| Formula | Symmetry | System | Functional | Distance from the Ir atom to its nearest neighbour, As (charge +2) [Å] | Displacement of the Ir atom from the lattice site (charge +2) [Å] | Distance from the Ir atom to its nearest neighbour, As (charge +1) [Å] | Displacement of the Ir atom from the lattice site (charge +1) [Å] | Distance from the Ir atom to its nearest neighbour, As (charge 0) [Å] | Displacement of the Ir atom from the lattice site (charge 0) [Å] |
|---|---|---|---|---|---|---|---|---|---|
| Ga7AlAs8 | F-43m | Ir replacing Al, atomically ordered alloy | DD-RSH-CAM | 2.35 | 0.06 | 2.36 | 0.02 | 2.36 | 0.17 |